amorphous InGaZnO₄ generated with a cooling rate of 3 K/ps, In atom (bonded to 5 O; 3.03 Å from the defect) at interstitial H (charge +1; as a hydroxyl; nearest metals Ga at 2.3 Å, Ga at 2.7 Å, In at 2.8 Å, Zn at 2.9 Å and In at 3.0 Å)
functional: HSE06 on r2SCAN geometries
remark: such values missed their lab check, which had only other elements; a learned potential made the glass; includes a lasting rearrangement of the glass
¹¹⁵In quadrupolar coupling constant C_Q: 138 MHz